Computed values

TaNi₂Si₂ in No. 139, at 10 GPa
functional: DFT-PBEsol
volume: 12.1 Å³/atom

CoGa₂Se₄ in No. 121
functional: DFT-r2SCAN
volume: 23.8 Å³/atom